Computed values

samarium copper oxide SmCuO<sub>2</sub> (R-3m), (11-20) face, d<sub>slab</sub> = 3.6 Å | r2SCAN | surface formation energy: 0.73 J/m^2
barium scandium arsenide BaScAs (P4/nmm), (101) face, d<sub>slab</sub> = 15.9 Å | HSE06 (remark: doubtful: it includes the strain energy of another functional's geometry) | surface formation energy: 0.83 J/m^2
barium platinum telluride BaPtTe (P6<sub>3</sub>/mmc), (11-20) face, d<sub>slab</sub> = 4.6 Å | SevenNet-l3i5 (machine-learned potential) | surface formation energy: 0.30 J/m^2
mercury zinc selenide HgZnSe<sub>2</sub> (Cm), (010) face, d<sub>slab</sub> = 8.3 Å | PBEsol | surface formation energy: 0.27 J/m^2
RuH (Fm-3m), (110) surface, 9.8 Å film | HISS (remark: doubtful: it includes the strain energy of another functional's geometry) | surface formation energy: 2.57 J/m^2
Ti-Co-Pd compound Ti<sub>2</sub>Co<sub>2</sub>Pd (P4/mbm), (100) face, d<sub>slab</sub> = 13.5 Å | PBEsol | surface formation energy: 2.38 J/m^2
Zr-Co-Ga compound Zr<sub>3</sub>Co<sub>2</sub>Ga<sub>4</sub> (C2/m), (010) face, d<sub>slab</sub> = 8.1 Å | LDA (remark: doubtful: it includes the strain energy of another functional's geometry) | surface formation energy: 2.15 J/m^2
InAlSe2 (I4/mcm), (100) surface, 8.1 Å film | PBEsol | surface formation energy: 0.15 J/m^2